Calculations on a 2D sheet of Br2CrO2V with PBE yield a largest spin moment on one atom of 2.475 μB. With PBE, we obtain for Cs substituting for Ba in BaSrO2 in P4/mmm (1 in 8) a largest spin moment on one atom of 0.131 μB.